Calculated properties

According to GGA-PBEsol, Zr transport along the Σ11 (113)/[1-10] symmetric tilt grain boundary in face-centred cubic Rh (remark: the same calculation in r2SCAN missed its lab check) has a segregation energy referenced to the solute's lowest-energy site in bulk Rh (negative values favor segregation) of -0.32 eV.
At the GGA-PBEsol level, Sn diffusion along the coincidence interface of Rh(111) with Si-terminated 3C-SiC(111) (4:3 lattice match, 30° rotation, strains of 0.7% and 0.7% in SiC) (remark: the same calculation in r2SCAN missed its lab check; an idealized interface) shows a segregation energy referenced to the solute's lowest-energy site in bulk Rh (negative values favor segregation) of -0.11 eV.
At the r²SCAN level, Sc interface diffusion at the Rh(111) ∥ α-Al2O3(0001) CSL interface (Al-terminated) (3:1 lattice match, 30° rotation, strains of -2.2% and -2.2% in Al2O3) (remark: this method missed its lab check; an idealized interface; the cell's two interfaces act on each other across the thin layer) shows a segregation energy referenced to the solute's lowest-energy site in bulk Rh (negative values favor segregation) of -1.36 eV.
According to RPBE, indium interfacial diffusion at the coincidence-lattice interface of Rh(111) against O-terminated SiO2 α-quartz (0001) (13:4 lattice match, 13.9° rotation, strains of -1.5% and -1.5% in SiO2) (remark: the same calculation in r2SCAN missed its lab check; an idealized interface; metastable, as the host can rebuild around the defect) has a segregation energy referenced to the solute's lowest-energy site in bulk Rh (negative values favor segregation) of -1.45 eV.
At the RPBE+D4 level, B diffusion along the coincidence interface of Rh(111) with two sheets of graphene (surface cell ratio 13:16, relative rotation 13.9°, residual graphene strain -1.6% / -1.6%) (remark: the same calculation in r2SCAN missed its lab check; an idealized interface; its electronic state is unsure; its dispersion energy is unsure) shows a segregation energy referenced to the solute's lowest-energy site in bulk Rh (negative values favor segregation) of -0.70 eV.
According to r²SCAN, C diffusion along the coherent interface of Rh(111) with Ru(0001) (1:1 surface cells in registry, relative rotation 0°, ruthenium strained by -0.6% and -0.6%) (remark: this method missed its lab check; an idealized interface) has a segregation energy referenced to the solute's lowest-energy site in bulk Rh (negative values favor segregation) of -0.07 eV.
According to GGA-PBEsol, interfacial diffusion of Sb along the Ti-terminated Rh(111)–TiN(111) coincidence boundary (16:13 lattice match, 13.9° rotation, strains of -0.4% and -0.4% in TiN) (remark: the same calculation in r2SCAN missed its lab check; an idealized interface) has a segregation energy referenced to the solute's lowest-energy site in bulk Rh (negative values favor segregation) of -0.24 eV.
At the r²SCAN level, interfacial diffusion of Cu at the Rh(111)/β-Si3N4(0001) coincidence interface (25:3 lattice match, 30° rotation, strains of 2% and 2% in Si3N4) (remark: this method missed its lab check; an idealized interface) shows a segregation energy referenced to the solute's lowest-energy site in bulk Rh (negative values favor segregation) of -0.51 eV.